Simulation summary

CrCoTe2Br2 (space group P-1) by optB88-vdW (remark: doubtful: it includes the strain energy of another functional's geometry) => mixing energy relative to CoTeBr and CrTeBr in the C2/m structure 25.32 meV/atom